DFT results

## Ta3Al/a-HfSiO4 stack
r2SCAN with HSE06 band edges results
remark: a learned potential made the glass; doubtful
barrier height ΦBp: 4.695 eV

## Ti3Co/a-HfO2 stack
r2SCAN with HSE06 band edges results
remark: a learned potential made the glass; doubtful
barrier height ΦBp: 4.334 eV

## LuTl/a-ZrO2 stack
r2SCAN with HSE06 band edges results
remark: a learned potential made the glass; doubtful
barrier height ΦBp: 4.347 eV

## MoTa on amorphous HfSiO4
r2SCAN with HSE06 band edges results
remark: a learned potential made the glass; doubtful
barrier height ΦBp: 4.544 eV

## BeTa/a-HfO2 stack
r2SCAN with HSE06 band edges results
remark: a learned potential made the glass; doubtful
barrier height ΦBp: 4.187 eV

## a-Si0.5Sm0.5O1.27N0.32/GaN interface
r2SCAN with hybrid band edges results
remark: a learned potential made the glass; 4f levels left out
valence-band offset ΔEv (barrier for holes from GaN into Si0.5Sm0.5O1.27N0.32): 0.214 eV

## crystalline MoTiN2/a-ZrO2 stack, with 4.5 O/nm² at the interface
r2SCAN with HSE06 band edges results
remark: a learned potential made the glass; doubtful
barrier height ΦBp: 2.953 eV

## GaW on amorphous SiO2
r2SCAN with HSE06 band edges results
remark: a learned potential made the glass; doubtful
barrier height ΦBp: 4.868 eV

## W3Au/a-Al2O3 stack
r2SCAN with HSE06 band edges results
remark: a learned potential made the glass; doubtful
barrier height ΦBp: 3.904 eV

## crystalline Pt3V/a-HfSiO4 stack, with 4.5 O/nm² at the interface
r2SCAN with HSE06 band edges results
remark: a learned potential made the glass; doubtful
barrier height ΦBp: 3.058 eV

## a-Ta0.7Ho0.3O2.2/GaN interface
r2SCAN with hybrid band edges results
remark: a learned potential made the glass; 4f levels left out
valence-band offset ΔEv (barrier for holes from GaN into Ta0.7Ho0.3O2.2): 1.236 eV

## crystalline TaAlC2/a-ZrO2 stack
r2SCAN with HSE06 band edges results
remark: a learned potential made the glass; doubtful
barrier height ΦBp: 3.474 eV